Crystal	Symmetry	Case	Functional	Remark	Volume per atom [A^3/atom]
Pb₂Zn₂S₃Te	Pm	-	r2SCAN meta-GGA	-	26.5
HfTi₂GeO₈	Cmm2	-	MACE-MPA-0 (machine-learned potential)	-	10.9
InSbO₃	R3m	under 6 GPa	SevenNet-0 (machine-learned potential)	-	15.2
NaInO₂	I-42d	-	MACE-MPA-0 (machine-learned potential)	doubtful: it relaxed to a cell whose proportions differ from the given one's by over 8%	16.4
ZnCdTe₂	P-4m2	-	DFT (PBEsol)	-	30.9
BaMnSnSb	Cmcm	-	HSE06 hybrid DFT	-	30.8
LaRh₂B₂O	I4/mmm	-	rev-vdW-DF2	-	12.8
gamma-TiAl	P4/mmm	-	DFT (PBEsol)	-	15.8
Mg₂Zn₃Se₅	R3m	-	r2SCAN meta-GGA	-	24.1
Hf2RuZn	P4/mmm	-	HSE06 hybrid DFT	-	17.5
FeRuPt2	P4/mmm	-	BEEF-vdW	-	14.6
Sr₂PdAl₂Ga	P-6m2	-	DFT (PBEsol)	-	25.2
TiNb₂N₃	P6₃/mmc	-	r2SCAN meta-GGA	-	10.3
Ca₄GeP	P4/mmm	-	DFT-LDA	-	27.3
Y2Hf2O7	C2/m	-	DFT (PBEsol)	-	15.9
Y₂ScInN₄	Cmmm	-2% [010] uniaxial strain	SevenNet-l3i5 (machine-learned potential)	-	13.6
Mg3Sc4Rh	P4/mmm	-	HSE06 hybrid DFT	-	21.7
Rb₂K₂BeAs₂	R-3m	-	LDA+SOC	-	33.4
LiTiIrSn	F-43m	-	mBEEF	-	15.1
Ca₄PdPtAu₂P₄	Imm2	-	r2SCAN+SOC	-	20.3
MgZn₂O₃	P-3m1	-	PET-MAD-S 1.6 (machine-learned potential)	-	9.6
Al₃GaO₄	P1	+1.2% [001] uniaxial strain	DFT (PBEsol)	-	14.9
Sr2GaAl7	P-4m2	-	SevenNet-0 (machine-learned potential)	-	22.4
HgSnSTe	C2/m	-	r2SCAN meta-GGA	-	26.9